Computed values

We ran PBEsol (partly with r2SCAN force constants) + T-matrix and Boltzmann transport on Al on C's site in 4H-SiC (space group P63mc) (4H polytype, hexagonal (h) C site, charge +4, 1 unpaired electron, Al relaxed off the site, like an interstitial beside a vacancy, no free-carrier scattering, averaged over directions) (remark: the same calculation in r2SCAN missed its lab check on dopants that give free carriers; the defect's scattering is probably a little low; leaves out scattering by the defect's spin or reorientation; rough, as it's largely extrapolated to long waves; rough, as its electronic state depends on the k-points; sensitive to a small gap between the defect's levels) and found that its lattice thermal conductivity at 300 K for a defect concentration of 1 × 10²¹ cm⁻³ is 39.1 W/mK.
When Co on Ga's site in wurtzite GaN (space group P63mc) (charge +2, no free-carrier scattering, averaged over directions) is calculated with PBEsol (partly with r2SCAN force constants) + T-matrix and Boltzmann transport (remark: the same calculation in r2SCAN missed its lab check on dopants that give free carriers; the defect's scattering is probably a little low; the change in the bonds probably reaches beyond the atoms calculated; from a small supercell, whose images affect the defect strongly), the κL at 300 K with 1 × 10¹⁷ defects/cm³ is 224 W/mK, the lattice thermal conductivity at 300 K for a defect concentration of 1 × 10¹⁸ cm⁻³ is 222 W/mK, the phonon contribution to the thermal conductivity at 300 K with 1 × 10¹⁹ defects per cm³ is 208 W/mK, the lattice thermal conductivity at 300 K for a defect concentration of 1 × 10²⁰ cm⁻³ is 151 W/mK and the lattice thermal conductivity at 300 K for a defect concentration of 1 × 10²¹ cm⁻³ is 83.4 W/mK.
We ran r2SCAN + T-matrix and Boltzmann transport on a Co interstitial (Coᵢ) in sapphire (aluminum(III) oxide) (q = +1, S = 2/2, n_def = 1×10²⁰ cm⁻³, without phonon–carrier scattering, orientational average) (remark: this method missed its lab check on dopants that give free carriers; the defect's scattering is probably a little low; leaves out scattering by the defect's spin or reorientation) and found that its phonon thermal conductivity at 300 K including only the defect's force-constant perturbation and not its mass is 32.6 W/mK.